DFT results

Ba3ZnO4 (P21/m) by r2SCAN -> calculated least direct gap 3.26 eV
Sr4GeI4 (No. 12) by HSE06 -> calculated least direct gap 1.01 eV
ditin trioxide (Sn2O3) (No. 148) by HSE06 -> calculated least direct gap 3.50 eV
Ag2SnTe2Se (No. 36) by HSE06 -> calculated least direct gap 0.54 eV
caesium tungstate (Cs2WO4) (No. 62) by r2SCAN+rVV10 -> calculated least direct gap 5.60 eV
Zn3BeS4 (I-42m) by HSE06 -> calculated least direct gap 4.01 eV
YBiO4 (No. 14) by HSE06 -> calculated least direct gap 2.25 eV
ordered Mg0.5Hg0.5O (No. 166) by HSEsol -> calculated least direct gap 3.64 eV, calculated band gap with spin-orbit coupling 3.02 eV, density 8.20 g/cm³, energy above competing phases 10 meV/atom
CsDyCdTe3 (No. 63) by HSEsol (remark: 4f levels left out) -> calculated least direct gap 2.15 eV, calculated band gap with spin-orbit coupling 1.84 eV
Sr3GeO (No. 62) by HSE06 -> calculated least direct gap 0.75 eV
BaSrCe2O6 (No. 26) by HSE06 -> calculated least direct gap 4.17 eV
double perovskite cesium sodium scandium chloride by HSE06 -> calculated least direct gap 5.54 eV